Computed values

Task: estimate the r2SCAN+D3(BJ)-ATM result for CaIrO4 in P21/c, no. 14.
Answer: density of states N(E) averaged over approximately EF ± 0.4 eV 0.443 states/eV per atom, spin polarisation of the electronic states near the Fermi level 46.23 % and max. atomic spin moment ms 0.416 μB

Task: estimate the r²SCAN result for the Mn5ZnGa4 (110) surface in P4/mmm, no. 123 (thickness t = 7.6 Å).
Answer: mean NN distance 2.649 angstrom, distance between the top and bottom atomic planes of the slab 6.135 angstrom and separation of the closest pair of atoms 2.637 angstrom

Q: What does HSE06 give for a neutral missing tin atom (v_{Sn}) in Ba3AlSn2O9 in P-3m1, no. 164 (30-atom host supercell)?
A: The density of states N(E) averaged over approximately EF ± 0.4 eV is 0.582 states/eV per atom.

Q: What does PBEsol give for the (101) surface of FePt2 in I41/amd (7.6 Å film)?
A: The net magnetic moment μ is 1.3 Bohr magnetons per atom.

Q: What does r²SCAN give for a neutral scandium interstitial (Sc_{i}) in Sc5Ni2Bi in I4/mcm, no. 140 (32-atom host supercell)?
A: The density of states N(E) averaged over approximately EF ± 0.4 eV is 0.946 states/eV per atom.

Q: What does vdW-DF2 give for the UBiTe (100) surface in P4/nmm, no. 129 (thickness t = 4.3 Å)?
A: The density of states N(E) averaged over approximately EF ± 0.2 eV is 0.888 states/eV per atom, the spin polarisation of the electronic states near the Fermi level is 70.44 % and the max. atomic spin moment ms is 2.697 μB.

Task: estimate the HSE06 result for Sr3Ga3Ge2TaO14 in P321, no. 150.
Answer: calculated largest gap near EF 5.376 eV and calculated gap between the highest occupied and lowest unoccupied levels 5.376 eV

Q: What does r2SCAN+SOC give for titanium incorporated on the gold sublattice (Ti_{Au}) in blue gold (AuIn2) (1 in every 8 substituted)?
A: The density of states N(E) averaged over approximately EF ± 0.4 eV is 0.409 states/eV per atom.

Task: estimate the optB88-vdW result for a two-dimensional (2D) nanosheet of Hf2SnS6 in P-31m, no. 162 (number of layers: 3).
Answer: CBM effective mass 0.39 m₀

Q: What does TASK give for Sr2FeNbO6 in Fm-3m, no. 225 (remark: not the ground state)?
A: The max. atomic spin moment ms is 4.243 μB.

Q: What does r²SCAN give for a neutral P-on-Ni antisite in La2Ir3NiP4 in P-4m2 (40-atom cell)?
A: The mean radial displacement of the defect's first coordination shell (positive outward) is 0.226 angstrom and the maximum displacement of a host atom from its unrelaxed position is 0.449 angstrom.

Q: What does PBEsol give for a neutral Sc vacancy in Sc3Ir2In3 in P-62m (24-atom cell)?
A: The density of states N(E) averaged over approximately EF ± 0.4 eV is 0.670 states/eV per atom.

Task: estimate the r²SCAN result for the (100) surface of PbSn4Se5 in C2/m (12.2 Å film) (remark: doubtful: the cells may differ in a second way, such as a distortion that only some of them made, so their differences needn't come from the stated change).
Answer: E_vac − E_VBM 5.1 eV

Task: estimate the HSE06 result for a neutral Ga vacancy (site 2 of 2) in InGa3Al2N6 in P2 (24-atom cell).
Answer: calculated largest gap near EF 0.431 eV, calculated gap between the highest occupied and lowest unoccupied levels 0.000 eV, net μ_spin per cell 3 μB and max. atomic spin moment ms 0.533 μB

Q: What does r2SCAN+D3(BJ)-ATM give for Bi substituting for Cd in Mg2CdZnS4 in I-42m (1 in 4) (remark: doubtful: the moment doesn't fit the electron count, so bands are partly filled on this k-mesh)?
A: The net μ_spin per cell is 0.704 μB and the max. atomic spin moment ms is 0.218 μB.

Q: What does HSE12 give for HfSiC2 in P63mc, no. 186?
A: The calculated largest gap near EF is 1.920 eV and the calculated gap between the highest occupied and lowest unoccupied levels is 1.920 eV.

Task: estimate the PBEsol result for RhGeO4 in Cmmm, no. 65.
Answer: compression modulus 247 GPa

Task: estimate the PBEsol+DMFT result for cadmium incorporated on the manganese sublattice (Cd_{Mn}) in orthorhombic perovskite KMnF3 in Pnma, no. 62 (1 in every 8 substituted) (remark: not the ground state).
Answer: maximum long-time d-shell magnetic moment in the paramagnetic phase 4.917 μB and instantaneous d-shell moment (maximum over sites) 4.925 μB

Task: estimate the PBEsol result for a neutral zinc-on-cadmium antisite (Zn_{Cd}) (next to 4 S) in Cd2Zn4S5Se in Cm, no. 8 (36-atom cell, chemical potentials of the pure elements).
Answer: energy of formation -0.4 eV

Task: estimate the PBEsol+SOC result for WCo2Ni in I-4m2, no. 119.
Answer: net magnetic moment μ 0.3 Bohr magnetons per atom

Task: estimate the r2SCAN+SOC result for the (11-20) surface of BaAuGe in P-6m2 (8.9 Å film).
Answer: calculated energy gap 0.0 eV

Q: What does AM05 give for ordered K0.5Na0.5TlCl4 in I-4, no. 82 (remark: doubtful: it includes the strain energy of another functional's geometry)?
A: The ΔHf is -1.1 eV atom⁻¹.

Q: What does HSE06 give for SrNiSi in P213, no. 198 (remark: doubtful: it includes the strain energy of another functional's geometry)?
A: The ΔHf is -0.5 eV atom⁻¹.

Q: What does PBEsol give for YTiNbIr2 in I-4m2, no. 119?
A: The softest optical mode frequency at q = 0 (negative if unstable) is 103.8 cm⁻¹.

Q: What does PBEsol0 give for In3GaAl2Sb6 in Pmm2?
A: The calculated largest gap near EF is 1.533 eV and the calculated gap between the highest occupied and lowest unoccupied levels is 1.533 eV.

Q: What does MS-B86bl give for Fe substituting for Al (site 1 of 3) in In3Al3NP5 in P3m1 (1 in 9) (remark: doubtful: the cell isn't fully relaxed)?
A: The net μ_spin per cell is 4.889 μB and the max. atomic spin moment ms is 3.420 μB.

Task: estimate the rev-vdW-DF2 result for the TiTa2Ru5Al2 (110) surface in P4/mmm, no. 123 (thickness t = 8.7 Å).
Answer: density of states N(E) averaged over approximately EF ± 0.2 eV 0.695 states/eV per atom

Q: What does r²SCAN give for H substituting for O (site 2 of 3) in CaSeO3 in P21/c (1 in 24)?
A: The net μ_spin per cell is 1 μB and the max. atomic spin moment ms is 0.239 μB.

Q: What does r2SCAN+SOC give for beryllium incorporated on the tin sublattice (Be_{Sn}) in Ti2Sn in P63/mmc, no. 194 (1 in every 12 substituted) (remark: doubtful: the average over energy may be far from the value at the Fermi level itself, and can even change the other way)?
A: The density of states N(E) averaged over approximately EF ± 0.4 eV is 0.843 states/eV per atom.

Task: estimate the PBEsol+U result for Fe6Nb6SO23 in P1 (remark: not the ground state).
Answer: max. atomic spin moment ms 4.395 μB

Q: What does PBEsol+DMFT give for In substituting for Ga (8-fold site) in Co5Ga3 in Cmmm (1 in 12)?
A: The maximum long-time d-shell magnetic moment in the paramagnetic phase is 1.726 μB and the instantaneous d-shell moment (maximum over sites) is 1.924 μB.

Task: estimate the LDA result for a neutral missing phosphorus atom (v_{P}) in ordered In1.5Al0.5NP in Amm2, no. 38 (32-atom cell, chemical potentials of the pure elements) (remark: doubtful: it includes the strain energy of another functional's geometry).
Answer: energy of formation 1.3 eV